Computed values

Sb_Te (7-fold site) in KNaPtTe2 (space group Cmc21) (1 in 12) was studied in r2SCAN+D3(BJ)-ATM, where its net spin moment of the cell equals 1 μB and its largest spin moment on one atom equals 0.248 μB.

Within r2SCAN+SOC, the (11-20) ZrCuAl surface (space group P-6m2) (6.3 Å film) is found to have a surface energy of 1.95 J/m².

A neutral Si-on-Ga antisite in SrCaGaSi (space group Amm2) (28-atom cell, from the pure elements) was studied in r2SCAN+SOC (remark: doubtful: it includes the strain energy of another functional's geometry), where its formation energy equals -0.06 eV.

Within MACE-MPA-0 (machine-learned potential), the (11-20) Mn2Co2SiGe surface (space group P-6m2) (6.0 Å film) is found to have a surface energy of 1.75 J/m².

Cu6BiO8 (space group Fm-3m) was studied in LDA, where its density of states within about 0.4 eV of the Fermi level equals 0.554 states/eV per atom.

Y_Sr in SrAuIn2Ge (space group I4mm) (1 in 5) was studied in PBEsol, where its substitution energy equals 0.68 eV.

the (010) Ba2GeO2S2 surface (space group P21/m) (9.2 Å film) was studied in r2SCAN, where its electron affinity equals 2.40 eV.

CaMgGe (space group Pnma) was studied in MACE-MPA-0+D3(BJ) (machine-learned potential), where its volume equals 22.3 Å³ per atom.

Within SevenNet-l3i5 (machine-learned potential), C_P (next to 2 Co, 1 Fe and 1 P) in FeCoP4 (space group P2/m) (1 in 16) is found to have a substitution energy of 3.26 eV.

Within MACE-MPA-0 (machine-learned potential), a neutral Ge vacancy in CdZnGeO4 (space group I212121) (28-atom cell, from the pure elements) is found to have a formation energy of 10.76 eV.

The (10-10) face of ZnTe (zinc telluride) (space group P63mc) (3.7 Å film) was studied in r2SCAN, where its surface energy equals 0.26 J/m². Measurements on ZnTe (F-43m) find a surface energy of 0.56 J/m² ((110) face, fracture energy, fracture experiments).

Within HSE06, SrCuNiF6 (space group C2) is found to have a lattice constant a of 5.443 Å, a lattice constant b of 8.949 Å, a lattice constant c of 5.243 Å, a density of 4.215 g/cm³, a mean distance to the nearest neighbour of 2.002 Å and a β of the conventional cell of 92.06 °.

the (100) Ti5Sb surface (space group Cmmm) (12.0 Å film) was studied in r2SCAN+SOC, where its work function equals 3.91 eV.

Within PBEsol, Al substituting for Sn (site 1 of 4) in Ba2Ga3Sn5 (space group C222) (1 in 15) is found to have a lattice constant a of 7.374 Å, a lattice constant b of 7.125 Å, a lattice constant c of 10.53 Å, a mean distance from the doped site to its 4 nearest neighbours of 2.622 Å and a change in volume per atom of -1.030 %.

Within PBEsol, Ta2TiO6 (space group P42/mnm) is found to have a density of states within about 0.4 eV of the Fermi level of 0.526 states/eV per atom, a spin polarisation near the Fermi level of 10.48 % and a largest spin moment on one atom of 0.316 μB.

Ni_Au in CeAu4Zn2 (space group I4/mmm) (1 in 16) was studied in MACE-MPA-0 (machine-learned potential), where its substitution energy equals 0.36 eV.